DFT results

1. NiCu4 [#166], +2.4% uniaxial strain along [0001], other dimensions held: WC DOS within ~0.2 eV of EF 0.478 states/eV per atom